Simulation summary

HSE12s run on YP5(001) slab [#11], 15.5 Å film finished: computed band gap E_g = 0.0 eV
PBEsol run on vacancy-ordered double perovskite Rb2ZrCl6 [Fm-3m], (111) surface, 5.8 Å film finished: electron affinity χ = 3.2 eV
N12 run on V5Ru6Si(010) slab [#65], 12.7 Å film finished: DOS near E_F (about ±0.2 eV) = 1.126 states/eV per atom
PBEsol run on TiAl5 [#12] finished: E_form = -0.1 eV/atom
BEEF-vdW run on Hf4CuZn [#124] finished: DOS near E_F (about ±0.4 eV) = 1.119 states/eV per atom
PET-OMat-S (machine-learned potential) run on Au4CuInSn6 [#146], V_{Sn}⁰ (site 1 of 2), 24-atom cell, from the pure elements finished: ΔE_f = 0.2 eV
LDA run on Ta2Nb4MoC7 [#166] finished: DOS near E_F (about ±0.4 eV) = 0.396 states/eV per atom
PBEsol run on Mg3Y3RhPd2 [#157], V_{Pd}⁰, 27-atom cell finished: DOS near E_F (about ±0.4 eV) = 0.743 states/eV per atom
r2SCAN run on Zr2Pd2Ag2InAl [#115], Al_{In}⁰, 32-atom cell, from the pure elements finished: ΔE_f = -0.1 eV
OFR2 run on TiCo2NiSi2 [Pmn21] finished: DOS near E_F (about ±0.4 eV) = 0.754 states/eV per atom
r2SCAN+rVV10 run on CsRbSc2S4 [Pm] finished: computed band gap E_g = 2.1 eV
r2SCAN+D3(BJ) run on As8Te3 [#12] (remark: doubtful: the average over energy may be far from the value at the Fermi level itself, and can even change the other way) finished: DOS near E_F (about ±0.4 eV) = 0.194 states/eV per atom
HLE17 run on GeTe [P212121], sheet, 2 layers finished: computed minimum direct energy gap = 1.284 eV
rVV10 run on Hf4TeSe3H4I4 [R3m] finished: elastic stiffness coefficient c44 = 8.82 GPa, highest Gamma-point phonon wavenumber of the calculated cell = 1067 cm-1, energy of mixing ΔE_mix (reference states: HfTeHI and HfSeHI, both in space group R3m) = 2.480 meV atom⁻¹, VRH Poisson's ratio = 0.267
WC run on rock-salt GaN(110) slab [#225], 4.5 Å film (remark: doubtful: it includes the strain energy of another functional's geometry) finished: surface energy σ = 2.2 J/m^2
LDA run on AgSn2TeSe3 [#166], Sn_{Se}⁰, 28-atom cell finished: DOS near E_F (about ±0.4 eV) = 0.345 states/eV per atom
r2SCAN run on Cd2ZnS3 [#8], V_{Zn}⁰ (site 2 of 2), 36-atom cell (remark: doubtful: the moment doesn't fit the electron count, so bands are partly filled on this k-mesh) finished: computed largest spacing between adjacent energy levels near the Fermi level = 1.820 eV, computed gap between the highest occupied and lowest unoccupied levels = 0.000 eV
HSE06 run on YPt2Ge [P63/mmc], (11-20) surface, 10.8 Å film finished: work function Φ = 4.0 eV
r2SCAN+D3(BJ) run on MgVI4 [#166], Ba_{Mg}, 1 in 4 finished: net magnetic moment of the simulation cell (spin only) = 12 μ_B, maximum local spin moment = 2.845 μ_B
PET-OMat-S (machine-learned potential) run on Co2Ge [#129], B_{i}⁰, 24-atom cell, Co-rich finished: ΔE_f = 0.4 eV
AM05 run on gray tin (Sn), Mo_{Sn}, 1 in 32 finished: DOS near E_F (about ±0.4 eV) = 0.181 states/eV per atom, net magnetic moment of the simulation cell (spin only) = 2.044 μ_B, maximum local spin moment = 1.837 μ_B
PET-OMat-S (machine-learned potential) run on RbNa5As2 [Immm], neutral Na vacancy (2-fold site), 32-atom cell, from the pure elements finished: ΔE_f = 1.2 eV
r2SCAN run on Zr4PtAg [P4/mmm], (110) surface, 9.4 Å film finished: surface energy σ = 1.8 J/m^2
HSE06 run on TaCo2Ni [#119] finished: DOS near E_F (about ±0.2 eV) = 0.303 states/eV per atom, spin polarisation near the Fermi level = -17.94 %, maximum local spin moment = 1.780 μ_B